optB86b-vdW gives TiTe5 (space group Cmcm) a magnetic moment per atom of 0.00 μB/atom.